Simulation summary

r2SCAN ΔSCF on r2SCAN+rVV10 geometries predicts that a C atom (in C5H7O2; bonded to O and 2 C; one of 2 alike) of reacted acetylacetone (enol) (split into C5H7O2 (on Mo) and H (on Mo)) on O(2×1)/Mo(110) with threefold-hollow adsorption at θ_O = 0.5 (0.89 nm⁻² coverage) (remark: not checked against measurements; other products may be lower) has a core-level C 1s binding-energy shift (relative to C bonded to O and 2 C in gaseous Hacac, C-O 1.25 Å, C-C 1.43 to 1.50 Å, after adding the adsorbate-free surface's work function) of -2.36 eV, an initial-state part of the C 1s shift (relative to C bonded to O and 2 C in gaseous Hacac, C-O 1.25 Å, C-C 1.43 to 1.50 Å, after adding the adsorbate-free surface's work function) of 1.79 eV and a final-state (screening) part of the C 1s shift (relative to C bonded to O and 2 C in gaseous Hacac, C-O 1.25 Å, C-C 1.43 to 1.50 Å, after adding the adsorbate-free surface's work function) of -4.15 eV.